Computed values

the (110) CoNi2Ga3 surface [P4/mmm] (8.0 Å slab) was studied in HSEsol (remark: doubtful: it includes the strain energy of another functional's geometry), where its surface formation energy equals 1.69 J m⁻².

Within r2SCAN meta-GGA, the (10-10) MgRuAs surface [P-62m] (11.6 Å slab) is found to have a surface formation energy of 1.45 J m⁻².

Within HSE06 hybrid DFT, the (11-20) surface of Hf2ZrNbN4 [P-6m2] (4.6 Å film) (remark: doubtful: it includes the strain energy of another functional's geometry) is found to have a surface formation energy of 2.51 J m⁻².

the (110) Pd2AgSn surface [Fm-3m] (4.5 Å slab) was studied in rev-vdW-DF2 (remark: doubtful: it includes the strain energy of another functional's geometry), where its surface formation energy equals 1.02 J m⁻².

Within HSE06 hybrid DFT, the (010) PdNiAu2Sn6 surface [P21/c] (12.8 Å slab) (remark: doubtful: it includes the strain energy of another functional's geometry) is found to have a surface formation energy of 0.63 J m⁻².

Within r2SCAN meta-GGA, the (100) WTiO4 surface [P21212] (11.6 Å slab) is found to have a surface formation energy of 1.33 J m⁻².

Within r2SCAN meta-GGA, the (110) IrIn3 surface [Pnma] (11.1 Å slab) is found to have a surface formation energy of 0.89 J m⁻².

Within HSE06 hybrid DFT, the (010) NbPdSi surface [Pnma] (3.7 Å slab) (remark: doubtful: it includes the strain energy of another functional's geometry) is found to have a surface formation energy of 2.19 J m⁻².